compound & case & theory & remark & mean energy of the Sc d level in the conduction band relative to the VBM [eV] & E$_{min}$ − E$_{VBM}$ for the Sc d level in the conduction band [eV] & energy above the valence band edge of the top of the Sc d level in the conduction band [eV] & filling fraction of the Sc d band within the conduction band [%] & Sc character of the Sc d level in the conduction band [%] \\
\hline
R3m-phase InGaZnO$_4$ doped on the Ga site at Sc/(Sc + Ga) = 25 at.% (3.1×10²¹ Sc atoms/cm³) & periodically doped crystal, Ga and Zn segregated by layer, neutral dopants, cell held at the pristine r2SCAN size and shape, no spin-orbit interaction & TASK on r2SCAN geometries & not checked against measurements & 6.10 & 5.75 & 6.48 & 0.0 & 72 \\
InGaZnO4 (R3m) with Sc on 6.25% of the In sites (7.7×10²⁰ cm⁻³) & crystal with Ga and Zn in separate layers, periodic array of neutral dopants, at the undoped r2SCAN lattice, no spin-orbit coupling & TASK on r2SCAN geometries & not checked against measurements & 5.55 & 5.35 & 5.69 & 0.0 & 70 \\